DFT results

1. ordered Sn$_{0.1875}$Si$_{0.8125}$ (No. 8), cobalt replacing silicon (site 5 of 13), 1 in 26: HSE06 (remark: doubtful) energy of substitution 2.09 eV
2. yttrium silicide Y$_5$Si$_3$ (No. 193), silver replacing yttrium (8-fold site), 1 in 30: r2SCAN electronic density of states near the Fermi level (within about 0.4 eV) 0.550 states/eV per atom
3. Pt-Ni compound Pt$_5$Ni (No. 189), (10$\bar{1}$0) slab, 4.1 Å film: HISS (remark: doubtful) work function 4.98 eV
4. ErPd3S4 (Pm-3n, No. 223), Pd_i^0, 32-site supercell, all Δμ = 0 relative to the elemental phases: PET-OMat-S (machine-learned potential) defect formation enthalpy ΔH$_f$ 1.50 eV